Relaxed structures from a DFT study of interstitial Pt in InAl3P4 (P-43m)

They can include metastable forms and reference structures, such as a clean host or a free molecule. Learned potentials proposed many of the starting structures, and made any amorphous part.

A periodic cell (Al18In6P24Pt, charge +4), relaxed in r2SCAN with forces of up to 0.12 eV/Å left:
49
Lattice="-5.5794 -5.5794 5.5794 -5.5794 5.5794 5.5794 -5.5794 0 -11.1589" pbc="T T T"
P -7.024 -1.432 -9.646
P -7.045 1.47 -6.992
Al -8.547 -2.649 -5.719
In -5.565 0.025 -5.569
Al -8.426 2.823 -5.596
P -9.643 -4.128 -4.111
P -7.053 -1.543 -4.113
P -12.601 -1.431 -4.104
P -9.724 1.467 -4.114
Al -11.186 -2.781 -2.771
Al -8.387 0.022 -2.795
Al -2.758 0.053 -2.774
Al -11.173 2.786 -2.769
Al -5.415 -2.651 -2.641
P -7.003 -4.119 -1.511
P -9.636 -1.516 -1.529
P -7.051 1.476 -1.475
P -4.048 -1.342 -1.363
P -12.699 1.476 -1.368
P -9.786 4.059 -1.369
In -11.029 -0.127 -0.155
Al -8.381 -2.783 0.01
In -5.592 0.055 0.027
Al -8.376 2.789 0.004
P -7.065 -1.431 1.422
P -7.075 4.144 1.449
P -9.713 -4.107 1.469
P -12.643 -1.344 1.482
Pt -12.633 1.46 1.469
P -9.795 1.469 1.495
P -4.127 1.493 1.461
Al -11.126 -2.753 2.835
Al -5.62 -2.762 2.768
Al -8.396 -0.046 2.823
Al -2.8 0.05 2.787
Al -5.615 2.784 2.767
Al -14.073 -0.135 2.94
P -4.225 -1.342 4.054
P -7.101 1.491 4.095
P -4.164 4.095 4.109
P -6.996 -4.091 4.156
P -9.672 -1.481 4.151
In -5.586 5.516 5.54
Al -8.345 -2.792 5.611
In -11.081 -0.069 5.612
In -5.645 0.062 5.574
Al -8.348 2.814 5.613
P -9.705 1.49 7.055
Al -8.432 -0.055 8.382

A periodic cell (Al18In6P24Pt, charge +2), relaxed in r2SCAN:
49
Lattice="-5.5794 -5.5794 5.5794 -5.5794 5.5794 5.5794 -5.5794 0 -11.1589" pbc="T T T"
P -7.035 -1.47 -9.645
P -7.094 1.414 -6.946
Al -8.197 -2.664 -5.76
In -5.509 0.012 -5.609
In -11.153 0.003 -5.544
Al -8.389 2.77 -5.516
P -10.219 -4.098 -4.102
P -9.694 1.435 -4.091
P -6.984 -1.437 -3.982
Pt -8.269 -3.479 -3.434
Al -2.749 0.014 -2.778
Al -5.541 2.735 -2.75
Al -11.119 2.776 -2.796
Al -8.387 0.036 -2.702
Al -11.366 -2.657 -2.637
P -15.236 -1.474 -1.453
P -12.565 1.44 -1.489
P -6.976 -3.996 -1.403
P -9.743 -1.432 -1.396
P -4.026 -1.396 -1.385
P -7.014 1.455 -1.406
P -9.677 4.075 -1.413
In -5.566 -0.008 0.03
Al -8.392 -2.736 0.074
In -11.17 0.052 0.077
Al -8.325 2.769 0.059
P -9.684 -4.156 1.483
P -12.539 -1.536 1.463
P -7.031 -1.424 1.493
P -9.665 1.461 1.501
P -4.116 1.457 1.464
P -7.009 4.134 1.481
Al -5.585 -2.767 2.795
Al -8.334 0.021 2.832
Al -2.802 0.021 2.789
Al -5.55 2.776 2.804
Al -13.743 -0.214 2.933
Al -10.972 2.841 2.869
P -7.032 -4.09 4.124
P -9.666 -1.473 4.112
P -4.131 -1.431 4.126
P -7.005 1.469 4.16
In -5.689 5.427 5.446
Al -8.372 -2.792 5.607
In -11.083 -0.078 5.605
Al -8.336 2.786 5.611
P -7.104 -1.392 7.044
P -9.73 1.499 7.03
Al -8.414 0.052 8.367

A periodic cell (Al18In6P24Pt, charge +2, atomic moments summing to 1.1 μB), relaxed in r2SCAN with forces of up to 0.14 eV/Å left:
49
Lattice="-5.5794 -5.5794 5.5794 -5.5794 5.5794 5.5794 -5.5794 0 -11.1589" pbc="T T T"
P -7.084 1.449 -7.016
Al -8.366 -2.784 -5.721
In -5.491 0.08 -5.674
Al -8.396 2.775 -5.564
P -9.906 -4.116 -4.126
P -7.028 -1.289 -4.108
P -9.738 1.476 -4.121
Pt -7.939 -3.264 -3.242
Al -2.787 0.017 -2.775
Al -11.178 2.8 -2.809
Al -5.597 2.776 -2.764
Al -11.274 -2.725 -2.743
Al -8.424 0.088 -2.734
P -12.607 1.444 -1.487
P -9.729 -1.443 -1.437
P -4.116 -1.423 -1.422
P -7.043 1.479 -1.419
P -9.707 4.095 -1.448
P -7.023 -4.104 -1.272
In -11.181 0.031 0.024
In -5.601 0.008 0.016
Al -8.349 2.801 0.029
Al -8.417 -2.726 0.099
P -12.591 -1.498 1.43
P -9.675 1.444 1.45
P -9.724 -4.126 1.497
P -7.04 -1.419 1.491
P -1.481 -1.441 1.478
P -4.145 1.46 1.453
P -7.046 4.138 1.482
Al -5.604 -2.779 2.796
Al -13.927 -0.147 2.764
Al -8.355 0.024 2.822
Al -2.819 0.021 2.781
Al -11.019 2.798 2.788
Al -5.588 2.776 2.795
P -7.042 -4.107 4.132
P -9.681 -1.477 4.102
P -4.157 -1.426 4.116
P -7.04 1.474 4.149
In -5.649 5.462 5.47
Al -8.38 -2.798 5.595
In -11.05 -0.11 5.648
In -5.601 0.011 5.596
Al -8.373 2.794 5.595
P -7.08 -1.424 7.026
P -9.722 1.486 7.046
Al -8.393 0.018 8.357
P -9.681 -1.475 9.681

A periodic cell (Al18In6P24Pt), relaxed in r2SCAN with forces of up to 0.18 eV/Å left:
49
Lattice="-5.5794 -5.5794 5.5794 -5.5794 5.5794 5.5794 -5.5794 0 -11.1589" pbc="T T T"
Al -8.372 -0.013 -8.358
P -9.701 -1.47 -7.026
P -7.061 1.454 -7.018
Al -8.362 -2.784 -5.557
In -11.152 -0.013 -5.575
In -5.573 0.003 -5.596
Al -8.369 2.803 -5.569
P -7.012 -1.451 -4.127
P -9.69 1.448 -4.135
P -12.606 4.116 -4.109
P -9.798 -4.045 -4.037
Al -5.565 -2.779 -2.791
Al -8.347 0.003 -2.805
Al -2.772 -0.006 -2.794
Al -11.092 2.818 -2.814
Al -11.243 -2.729 -2.732
P -7.011 -4.112 -1.461
P -9.677 -1.463 -1.472
P -4.103 -1.456 -1.456
P -12.573 1.496 -1.53
P -7.014 1.457 -1.467
P -9.675 4.137 -1.458
Al -8.348 -2.791 -0.006
In -11.06 0.01 0.007
In -5.565 -0.004 -0.005
In -0.034 0.027 0.013
Al -8.342 2.799 -0.015
Pt -13.793 0.235 0.228
P -9.672 -4.142 1.436
P -7.021 4.126 1.447
P -12.57 -1.526 1.499
P -7.031 -1.446 1.452
P -4.118 1.447 1.462
P -9.665 1.483 1.465
Al -11.082 -2.818 2.81
Al -5.581 -2.779 2.791
Al -13.939 0.029 2.802
Al -8.355 0.004 2.793
Al -5.597 2.769 2.782
P -7.046 -4.107 4.118
P -9.68 -1.445 4.136
P -7.034 1.448 4.139
P -4.148 4.116 4.111
Al -8.368 -2.79 5.595
In -11.149 0.009 5.576
Al -8.361 2.789 5.59
P -7.064 -1.431 7.04
P -9.713 1.47 7.039
Al -8.386 0.024 8.378

A periodic cell (Al18In6P24Pt, charge -2), relaxed in r2SCAN with forces of up to 0.18 eV/Å left:
49
Lattice="-5.5794 -5.5794 5.5794 -5.5794 5.5794 5.5794 -5.5794 0 -11.1589" pbc="T T T"
Al -8.361 -0.006 -8.336
P -9.696 -1.475 -7.013
P -7.093 1.498 -6.987
Al -8.37 -2.896 -5.582
In -5.595 -0.007 -5.622
Al -8.368 2.966 -5.582
In -11.141 -0.008 -5.547
P -7.041 -1.474 -4.155
P -9.644 1.496 -4.177
P -9.838 -3.959 -4.014
Al -11.046 2.906 -2.894
Al -5.575 -2.78 -2.805
Al -8.373 -0.005 -2.829
Al -2.746 -0.021 -2.79
Al -11.274 -2.665 -2.684
Al -5.448 2.643 -2.681
Al -13.989 0.029 -2.629
P -12.482 1.61 -1.572
P -7.031 -4.124 -1.5
P -4.096 -1.484 -1.469
P -9.641 4.213 -1.524
P -9.701 -1.416 -1.429
P -7.036 1.397 -1.434
Al -8.395 2.796 -0.062
Al -8.364 -2.808 -0.024
In -5.572 -0.059 -0.005
In -16.705 0.021 -0.026
Pt -13.944 -0.024 0.003
In -11.179 0.02 0.016
P -9.651 -4.19 1.436
P -1.452 -1.415 1.424
P -4.123 1.398 1.433
P -9.7 1.481 1.447
P -7.06 4.096 1.39
P -7.054 -1.478 1.46
P -12.443 -1.6 1.595
Al -13.91 0.033 2.619
Al -5.712 2.645 2.674
Al -5.586 -2.783 2.801
Al -8.409 -0.018 2.782
P -4.288 3.973 3.974
P -7.04 -4.103 4.13
P -7.087 1.39 4.139
P -9.67 -1.487 4.178
Al -8.343 -2.785 5.638
In -11.157 0.023 5.57
Al -8.37 2.771 5.603
P -7.097 -1.365 7.097
P -9.712 1.454 7.072

A periodic cell (Al18In6P24Pt, charge -1, atomic moments summing to 0.4 μB), relaxed in r2SCAN with forces of up to 0.15 eV/Å left:
49
Lattice="-5.5794 -5.5794 5.5794 -5.5794 5.5794 5.5794 -5.5794 0 -11.1589" pbc="T T T"
Al -8.369 -0.008 -8.349
P -9.706 -1.467 -7.026
P -7.071 1.475 -7.013
Al -8.369 -2.834 -5.581
In -11.147 -0.008 -5.558
In -5.588 -0.007 -5.615
Al -8.367 2.873 -5.582
P -9.668 1.474 -4.154
P -9.788 -4.022 -4.061
P -7.029 -1.465 -4.143
Al -5.569 -2.779 -2.797
Al -8.366 -0.007 -2.819
Al -2.768 -0.009 -2.793
Al -11.076 2.853 -2.847
Al -11.245 -2.716 -2.733
Al -13.974 0.022 -2.707
Al -5.484 2.697 -2.729
P -7.024 -4.121 -1.487
P -4.104 -1.468 -1.46
P -9.696 -1.449 -1.46
P -7.032 1.423 -1.454
P -12.533 1.545 -1.522
P -9.66 4.174 -1.498
Al -8.359 -2.803 -0.02
Pt -13.95 -0.019 0.017
In -11.122 0.006 0.012
In -5.574 -0.027 -0.006
In -0.032 0.009 -0.017
Al -8.37 2.796 -0.04
P -9.668 -4.166 1.431
P -4.126 1.425 1.449
P -7.049 4.115 1.417
P -12.51 -1.548 1.538
P -7.048 -1.464 1.451
P -1.457 -1.451 1.455
P -9.687 1.484 1.455
Al -13.924 0.023 2.698
Al -5.671 2.702 2.724
Al -5.59 -2.781 2.792
Al -8.386 -0.006 2.784
P -4.219 4.034 4.034
P -7.052 -4.098 4.121
P -7.067 1.416 4.141
P -9.683 -1.466 4.151
Al -8.367 -2.784 5.614
In -11.157 0.018 5.572
Al -8.376 2.775 5.596
P -7.078 -1.402 7.068
P -9.716 1.458 7.06

A periodic cell (Al18In6P24Pt, charge +1, atomic moments summing to 0.6 μB), relaxed in r2SCAN with forces of up to 0.14 eV/Å left:
49
Lattice="-5.5794 -5.5794 5.5794 -5.5794 5.5794 5.5794 -5.5794 0 -11.1589" pbc="T T T"
P -7.051 -1.469 -9.661
Al -8.376 0.018 -8.36
P -7.075 1.443 -6.979
P -9.67 4.098 -7.033
Al -8.265 -2.698 -5.708
In -5.508 0.041 -5.623
In -11.159 0.003 -5.541
Al -8.382 2.771 -5.531
P -10.074 -4.118 -4.147
P -9.705 1.453 -4.093
P -6.963 -1.354 -4.047
Pt -8.107 -3.428 -3.379
Al -2.773 0.014 -2.775
Al -11.147 2.785 -2.79
Al -5.558 2.75 -2.755
Al -11.291 -2.711 -2.709
Al -8.376 0.042 -2.726
P -12.582 1.444 -1.473
P -9.716 -1.447 -1.416
P -4.069 -1.42 -1.406
P -7.026 1.466 -1.403
P -9.688 4.086 -1.422
P -6.947 -4.065 -1.319
In -5.572 -0.005 0.024
Al -8.368 -2.746 0.074
In -11.164 0.031 0.058
Al -8.345 2.78 0.057
P -9.689 -4.132 1.48
P -12.561 -1.52 1.464
P -7.029 -1.419 1.503
P -9.681 1.46 1.5
P -4.122 1.454 1.467
P -7.024 4.125 1.495
Al -5.594 -2.779 2.81
Al -8.348 0.022 2.835
Al -11.057 2.824 2.846
Al -5.566 2.771 2.809
Al -13.804 -0.165 2.904
P -7.042 -4.111 4.133
P -9.673 -1.476 4.124
P -4.139 -1.429 4.129
P -7.02 1.468 4.167
In -5.667 5.447 5.477
Al -8.366 -2.796 5.608
In -11.078 -0.086 5.635
Al -8.365 2.784 5.615
P -7.087 -1.407 7.048
P -9.723 1.478 7.06
Al -8.395 0.034 8.381

A periodic cell (Al18In6P24Pt, charge +3, atomic moments summing to 0.7 μB), relaxed in r2SCAN:
49
Lattice="-5.5794 -5.5794 5.5794 -5.5794 5.5794 5.5794 -5.5794 0 -11.1589" pbc="T T T"
P -7.054 -1.458 -9.616
P -7.088 1.461 -6.966
Al -8.613 -2.667 -5.659
In -5.583 0.007 -5.57
Al -8.439 2.829 -5.561
P -9.797 -4.124 -4.098
P -7.058 -1.546 -4.115
P -12.648 -1.414 -4.083
P -9.731 1.471 -4.072
Al -11.258 -2.777 -2.75
Al -8.381 0.007 -2.781
Al -2.759 0.049 -2.798
Al -11.192 2.779 -2.712
P -7.002 -4.117 -1.566
P -9.674 -1.513 -1.527
P -7.006 1.467 -1.505
P -4.044 -1.383 -1.412
P -9.758 4.065 -1.367
P -12.707 1.472 -1.286
In -10.946 -0.076 -0.055
Al -8.365 -2.788 -0.038
In -5.563 0.033 -0.006
Al -8.287 2.805 -0.022
P -9.701 -4.107 1.433
P -7.033 -1.456 1.392
Pt -12.69 1.47 1.438
P -7.024 4.172 1.431
P -12.645 -1.339 1.472
P -9.597 1.469 1.463
P -4.133 1.485 1.455
Al -5.622 -2.782 2.766
Al -11.113 -2.743 2.793
Al -8.309 -0.04 2.807
Al -2.826 0.042 2.803
Al -5.599 2.797 2.774
Al -10.951 2.856 2.842
Al -14.119 -0.093 2.886
P -7.028 -4.093 4.148
P -9.654 -1.459 4.112
P -4.252 -1.354 4.075
P -7.059 1.491 4.121
P -4.181 4.108 4.144
Al -8.366 -2.778 5.605
In -11.067 -0.033 5.568
In -5.642 0.061 5.619
Al -8.349 2.806 5.614
In -5.65 5.518 5.567
P -9.699 1.485 7.059
Al -8.443 -0.028 8.432

A periodic cell (Al18In6P24Pt, charge +1, atomic moments summing to 0.6 μB), relaxed in r2SCAN with forces of up to 0.25 eV/Å left:
49
Lattice="-5.5794 -5.5794 5.5794 -5.5794 5.5794 5.5794 -5.5794 0 -11.1589" pbc="T T T"
Al -8.269 0.006 -8.367
P -7.01 1.442 -6.999
In -11.14 -5.562 -5.584
In -5.554 -0.018 -5.559
Al -8.363 2.777 -5.577
Al -8.345 -2.781 -5.499
In -11.044 -0.13 -5.284
P -9.71 -4.122 -4.107
P -12.662 -1.503 -4.063
P -7.017 -1.437 -4.089
P -12.572 4.126 -4.133
P -9.658 1.486 -4.042
Al -13.959 0.036 -2.765
Al -2.781 -0.004 -2.792
Al -5.582 2.774 -2.809
Al -11.147 -2.812 -2.747
Al -8.343 -0.001 -2.741
Al -11.155 2.808 -2.745
P -7.035 -4.14 -1.466
P -4.093 -1.486 -1.473
P -9.711 -1.45 -1.452
P -15.248 -1.427 -1.433
P -12.634 1.484 -1.441
P -7.023 1.466 -1.45
P -9.685 4.125 -1.438
In -5.583 -0.032 -0.063
Al -8.387 -2.819 -0.023
In -11.192 -0.012 -0.012
Al -8.368 2.77 0.003
P -7.047 -1.478 1.408
P -9.734 1.446 1.423
P -4.093 1.446 1.371
P -7.037 4.126 1.442
P -9.695 -4.137 1.461
P -12.623 -1.463 1.457
Al -5.592 -2.818 2.739
Al -8.431 -0.044 2.72
Al -5.498 2.912 2.744
Al -13.947 -0.009 2.79
Al -11.154 2.767 2.793
Pt -5.248 0.479 3.339
P -7.011 -4.135 4.106
P -9.71 -1.482 4.11
P -4.063 -1.534 4.055
P -7.187 1.489 4.053
Al -8.322 -2.778 5.52
In -11.157 -0.015 5.546
Al -8.383 2.819 5.638
P -9.706 1.428 7.014

A periodic cell (Al18In6P24Pt, charge +1, atomic moments summing to 0.6 μB), relaxed in r2SCAN with forces of up to 0.27 eV/Å left:
49
Lattice="-5.5794 -5.5794 5.5794 -5.5794 5.5794 5.5794 -5.5794 0 -11.1589" pbc="T T T"
P -9.722 -1.452 -7.007
P -7.064 1.444 -7.042
Al -8.385 -2.784 -5.563
In -11.181 -0.016 -5.553
In -5.609 -0.003 -5.603
Al -8.428 2.746 -5.61
P -9.737 -4.115 -4.128
P -12.638 -1.439 -4.08
P -7.05 -1.44 -4.134
P -9.727 1.445 -4.109
Al -11.184 -2.798 -2.772
Al -5.564 -2.753 -2.817
Al -8.381 -0.007 -2.786
Al -5.633 2.74 -2.797
Al -11.19 2.784 -2.796
Al -13.952 0.006 -2.729
Al -2.837 0.019 -2.743
P -7.189 -3.948 -1.542
P -9.707 -1.474 -1.457
P -9.743 4.109 -1.459
P -4.144 -1.458 -1.431
P -7.061 1.448 -1.444
P -12.631 1.473 -1.436
In -11.158 0.01 -0.044
In -5.605 -0.005 0
In -0.043 0.002 0.015
Al -8.378 2.809 -0.029
Al -8.438 -2.749 0.095
P -12.643 -1.471 1.391
P -9.695 1.471 1.43
P -9.744 -4.149 1.461
P -1.487 -1.45 1.47
P -7.038 -1.447 1.475
P -4.185 1.445 1.493
P -7.105 4.087 1.534
Al -5.621 -2.769 2.85
Al -14.045 -0.048 2.761
Al -8.361 0.03 2.782
Al -2.824 -0.008 2.802
Al -5.626 2.764 2.852
Pt -11.504 -0.152 3.339
P -9.642 -1.527 4.058
P -4.167 4.134 4.138
P -7.086 -4.106 4.16
P -7.07 1.438 4.177
Al -8.387 2.801 5.596
Al -8.393 -2.809 5.686
In -11.03 -0.137 5.892
P -9.689 1.505 7.118

A periodic cell (Al18In6P24Pt), relaxed in r2SCAN with forces of up to 0.23 eV/Å left:
49
Lattice="-5.5794 -5.5794 5.5794 -5.5794 5.5794 5.5794 -5.5794 0 -11.1589" pbc="T T T"
Al -8.355 -0.027 -8.354
P -9.684 -1.474 -7.012
P -7.016 1.428 -7.036
Al -8.348 -2.802 -5.556
In -11.14 -0.024 -5.559
In -5.561 -0.009 -5.565
Al -8.38 2.759 -5.625
In -11.144 5.56 -5.575
P -9.702 -4.134 -4.124
P -12.598 -1.467 -4.098
P -7.019 -1.457 -4.115
P -9.688 1.443 -4.119
P -12.6 4.117 -4.119
Al -11.148 -2.812 -2.783
Al -5.58 -2.769 -2.758
Al -13.942 -0.008 -2.786
Al -8.342 -0.001 -2.788
Al -2.784 -0.019 -2.763
Al -11.142 2.786 -2.796
Al -5.576 2.775 -2.762
P -9.663 -1.49 -1.468
P -12.616 1.463 -1.471
P -4.111 -1.468 -1.423
P -7.013 1.43 -1.433
P -9.7 4.115 -1.448
P -7.09 -4.079 -1.329
In -11.135 -0.015 -0.127
In -5.57 -0.022 0.031
Al -8.341 2.798 -0.033
Al -8.401 -2.754 0.098
P -12.65 -1.56 1.446
P -9.707 -4.143 1.495
P -7.023 -1.452 1.509
P -4.113 1.43 1.487
P -9.596 1.479 1.462
P -7.04 4.1 1.478
Pt -11.472 0.295 2.514
Al -5.572 -2.802 2.823
Al -13.978 0.005 2.807
Al -8.348 0.002 2.838
Al -5.583 2.766 2.8
P -7.024 -4.145 4.143
P -4.122 4.114 4.112
P -9.678 -1.482 4.173
P -7.014 1.448 4.169
Al -8.346 -2.823 5.621
In -11.156 -0.009 5.638
Al -8.359 2.777 5.604
P -9.693 1.455 7.063

A periodic cell (Al18In6P24Pt), relaxed in r2SCAN with forces of up to 0.12 eV/Å left:
49
Lattice="-5.5794 -5.5794 5.5794 -5.5794 5.5794 5.5794 -5.5794 0 -11.1589" pbc="T T T"
Al -8.323 -0.033 -8.369
P -6.97 1.421 -7.065
P -9.664 -1.468 -7.031
Al -8.353 2.734 -5.659
Al -8.32 -2.792 -5.586
In -11.124 -0.015 -5.582
In -5.519 -0.018 -5.583
P -9.644 -4.126 -4.139
P -12.555 -1.462 -4.097
P -6.979 -1.473 -4.136
P -9.65 1.438 -4.14
P -12.567 4.11 -4.131
Al -11.091 -2.802 -2.79
Al -13.9 -0.003 -2.787
Al -8.3 -0.005 -2.806
Al -2.76 -0.013 -2.778
Al -11.099 2.784 -2.812
P -9.622 -1.47 -1.464
P -4.087 -1.476 -1.452
P -6.962 1.449 -1.478
P -12.569 1.47 -1.472
P -9.651 4.134 -1.492
P -7.042 -4.078 -1.422
In -11.109 -0.007 -0.068
Al -8.297 2.807 -0.082
In -16.685 -0.013 0.004
In -5.539 -0.02 -0.002
Al -8.342 -2.771 0.067
P -12.63 -1.512 1.387
P -9.6 1.504 1.415
P -9.67 -4.134 1.467
P -6.99 -1.446 1.48
P -4.097 1.421 1.483
P -7.019 4.102 1.453
Al -11.103 -2.769 2.785
Al -5.548 -2.796 2.807
Al -13.879 0.001 2.763
Pt -11.075 -0.043 2.781
Al -8.339 0.002 2.807
Al -11.111 2.766 2.781
Al -5.56 2.776 2.784
P -6.997 -4.144 4.135
P -7.002 1.451 4.136
P -9.584 -1.519 4.181
Al -8.301 -2.848 5.65
In -11.109 -0.008 5.639
Al -8.329 2.785 5.581
P -9.654 1.465 7.052
P -9.677 -1.462 9.675

A periodic cell (Al18In6P24Pt, charge -1, atomic moments summing to 0.4 μB), relaxed in r2SCAN with forces of up to 0.11 eV/Å left:
49
Lattice="-5.5794 -5.5794 5.5794 -5.5794 5.5794 5.5794 -5.5794 0 -11.1589" pbc="T T T"
P -7.034 -1.457 -9.685
Al -8.342 -0.01 -8.352
P -9.591 -1.493 -7.034
P -7.028 1.434 -7.017
Al -8.33 -2.807 -5.551
In -5.573 -0.03 -5.586
Al -8.425 2.723 -5.588
In -11.142 5.537 -5.564
P -9.816 1.359 -4.222
P -9.699 -4.136 -4.122
P -7.036 -1.453 -4.11
P -12.62 -1.487 -4.006
Al -11.147 -2.823 -2.757
Al -5.611 -2.8 -2.787
Al -2.803 -0.063 -2.806
Al -13.933 -0.007 -2.754
Al -8.442 -0.005 -2.843
Al -11.164 2.732 -2.827
Al -5.641 2.757 -2.821
P -7.062 -4.152 -1.488
P -15.273 -1.461 -1.462
P -9.709 -1.478 -1.465
P -4.16 -1.469 -1.466
P -7.102 1.427 -1.507
P -9.723 4.094 -1.497
P -12.606 1.442 -1.437
In -5.595 0.029 -0.053
Al -8.381 -2.819 -0.034
In -11.184 -0.057 -0.016
Al -8.389 2.775 -0.048
P -7.003 -1.49 1.32
P -12.667 -1.499 1.416
P -9.76 1.469 1.406
P -7.061 4.104 1.404
P -9.708 -4.144 1.451
P -4.167 1.409 1.493
Al -5.454 -2.818 2.762
Al -13.959 -0.031 2.766
Al -8.399 0.14 2.775
Al -5.588 2.844 2.774
Pt -7.502 -1.88 3.675
P -7.032 -4.268 4.109
P -9.86 -1.488 4.129
P -7.053 1.59 4.11
In -5.779 -0.198 5.382
In -11.192 0.021 5.584
Al -8.376 2.847 5.583
Al -8.407 -2.808 5.712
P -9.655 1.412 7.001

A periodic cell (Al18In6P24Pt, charge -2), relaxed in r2SCAN:
49
Lattice="-5.5794 -5.5794 5.5794 -5.5794 5.5794 5.5794 -5.5794 0 -11.1589" pbc="T T T"
P -7.047 1.44 -7.076
Al -8.352 -2.815 -5.718
In -11.155 -0.018 -5.562
In -5.593 0.044 -5.58
Al -8.363 2.696 -5.587
P -9.841 -4.095 -4.111
P -7.065 -1.304 -4.095
P -9.728 1.45 -4.123
Al -11.185 -2.741 -2.754
Al -2.751 0.003 -2.803
Al -5.575 2.693 -2.802
Al -11.159 2.785 -2.831
Al -8.425 0.036 -2.727
P -12.621 1.434 -1.637
P -15.258 -1.466 -1.456
P -9.816 -1.366 -1.355
P -4.082 -1.421 -1.439
P -7.028 1.451 -1.42
P -9.733 4.077 -1.417
P -7.071 -4.101 -1.316
Al -8.427 -2.741 0.016
In -5.588 -0.013 0.01
Al -8.318 2.789 0.017
In -11.388 0.232 0.238
P -1.457 -1.447 1.432
P -4.128 1.463 1.437
P -9.674 -4.146 1.457
P -12.623 -1.646 1.461
P -7.015 -1.466 1.468
P -9.524 1.449 1.484
P -6.993 4.126 1.474
Pt -12.991 1.832 1.833
Al -2.787 0.005 2.746
Al -5.568 -2.785 2.767
Al -13.961 -0.126 2.789
Al -8.296 -0.022 2.816
Al -11.03 2.775 2.786
Al -5.562 2.792 2.806
P -7.021 -4.117 4.1
P -9.705 -1.469 4.096
P -4.135 -1.427 4.081
P -7.009 1.458 4.155
Al -8.377 -2.795 5.545
In -11.148 -0.01 5.563
Al -8.36 2.802 5.585
P -7.065 -1.473 6.992
P -9.709 1.457 7.009
Al -8.386 -0.027 8.296
In -11.16 -0.004 11.132

A periodic cell (Al18In6P24Pt, charge -2), relaxed in r2SCAN with forces of up to 0.14 eV/Å left:
49
Lattice="-5.5794 -5.5794 5.5794 -5.5794 5.5794 5.5794 -5.5794 0 -11.1589" pbc="T T T"
P -7.075 1.45 -7.058
P -9.696 4.089 -7.026
Al -8.401 -2.817 -5.579
In -5.662 -0.037 -5.641
Al -8.345 2.811 -5.546
P -9.759 1.45 -4.179
P -9.71 -4.163 -4.121
P -12.616 -1.461 -4.114
P -7.081 -1.47 -4.132
Al -2.814 -0.014 -2.952
Al -11.176 -2.82 -2.802
Al -8.466 -0.015 -2.85
Al -11.208 2.76 -2.815
Al -5.184 2.359 -2.396
P -7.088 -4.15 -1.5
P -9.759 -1.453 -1.492
P -7.219 1.443 -1.496
P -9.772 4.115 -1.503
P -4.179 -1.583 -1.431
P -12.637 1.421 -1.442
Pt -3.746 0.849 -0.932
Al -8.418 -2.81 -0.088
In -11.241 -0.091 0.045
Al -8.454 2.793 -0.042
In -5.936 -0.027 0.081
P -9.712 -4.172 1.27
P -9.761 1.459 1.399
P -7.043 4.058 1.413
P -7.164 -1.567 1.532
P -4.169 1.411 1.517
P -12.551 -1.592 1.558
Al -13.944 -0.085 2.735
Al -5.575 -2.831 2.8
Al -2.825 -0.019 2.794
Al -8.429 0.077 2.777
Al -11.184 2.758 2.794
Al -5.58 2.756 2.782
P -6.95 -4.15 4.118
P -4.132 -1.483 4.126
P -9.705 -1.309 4.147
P -7.033 1.448 4.1
Al -8.395 -2.702 5.542
In -5.609 -0.026 5.542
In -11.22 0.05 5.585
Al -8.419 2.711 5.554
In -5.573 5.542 5.574
P -7.08 4.095 7.017
P -9.718 1.42 7.056
Al -8.39 -0.026 8.388

A periodic cell (Al18In6P24Pt), relaxed in r2SCAN with forces of up to 0.18 eV/Å left:
49
Lattice="-5.5794 -5.5794 5.5794 -5.5794 5.5794 5.5794 -5.5794 0 -11.1589" pbc="T T T"
Al -8.359 -0.024 -8.357
P -9.678 -1.465 -7.018
P -7.035 1.433 -7.036
Al -8.357 -2.801 -5.575
In -5.57 -0.01 -5.577
Al -8.388 2.751 -5.597
In -11.075 5.519 -5.509
P -9.686 -4.122 -4.103
P -12.614 -1.462 -4.107
P -7.04 -1.461 -4.127
P -9.729 1.428 -4.142
P -12.616 4.105 -4.114
Al -11.177 -2.807 -2.791
Al -5.609 -2.807 -2.796
Al -2.796 -0.055 -2.79
Al -13.943 -0.019 -2.779
Al -8.403 -0.028 -2.81
Al -11.171 2.755 -2.791
Al -5.646 2.785 -2.8
P -7.061 -4.151 -1.481
P -9.737 -1.469 -1.477
P -4.141 -1.491 -1.473
P -7.083 1.433 -1.491
P -9.719 4.104 -1.471
P -12.621 1.436 -1.448
Al -8.375 -2.786 -0.053
In -5.497 0.099 -0.086
In -11.171 -0.028 -0.006
Al -8.389 2.769 -0.025
P -6.95 -1.425 1.246
P -12.649 -1.474 1.419
P -9.736 1.454 1.435
P -7.06 4.096 1.434
P -9.695 -4.116 1.465
P -4.122 1.442 1.495
Al -5.515 -2.792 2.783
Al -13.954 -0.034 2.782
Al -8.379 0.071 2.767
Al -5.601 2.791 2.783
Pt -7.91 -2.278 3.215
P -7.041 1.477 4.129
P -4.122 4.095 4.108
P -7.012 -4.292 4.186
P -9.903 -1.466 4.213
Al -8.388 -2.803 5.642
In -5.612 -0.032 5.551
Al -8.372 2.798 5.577
In -11.221 0.082 5.657
P -9.672 1.449 7.046
